Calculated properties

MoFeNi14 [P4/mmm] was studied in r²SCAN, where its volume equals 11 Å³/atom.
Within r²SCAN, ScMg$_{3}$Ir$_{8}$ [P3m1, #156] is found to have a nearest neighbours (Ir–Ir) of 2.51 Å, a nearest neighbours (Sc–Ir) of 2.97 Å and a nearest neighbours (Mg–Ir) of 2.98 Å.